DFT results

AcIr4B4 (space group P4_2/n) was studied in GGA-PBEsol, where its density ρ equals 14.54 g/cm³ and its DOS at EF equals 0.28 per eV per atom.

NaBa3Nd8Pd4O20 (space group I4) was studied in r²SCAN, where its density ρ equals 7.19 g/cm³, its energy above the convex hull of competing phases equals 37 meV/atom and its DOS at EF equals 0.46 per eV per atom.

Within r²SCAN, TiCuH (space group P4/nmm) is found to have a density ρ of 6.11 g/cm³, an energy above the convex hull of competing phases of 41 meV/atom, an atomization energy per atom of 3.93 eV atom⁻¹ and a DOS at EF of 0.41 per eV per atom.

AlTh2GeTe2 (space group Immm) was studied in r²SCAN, where its density ρ equals 8.20 g/cm³, its energy above the convex hull of competing phases equals 69 meV/atom, its atomization energy per atom equals 4.98 eV atom⁻¹ and its DOS at EF equals 0.41 per eV per atom.